Simulation summary

beta-mercury sulfide by r²SCAN => density ρ 7.42 g/cm³, decomposition energy (negative if stable) 31 meV/atom, E_coh 1.92 eV/atom, N(E_F) 0.00 per eV per atom [experiment: density = 7730 kg/m³ (β, 298 K), cohesive energy = 95 kcal/mol (four-coordinate structure)]
Ti3Be7Si2 in R3m by r²SCAN => volume per atom 11 Å3/atom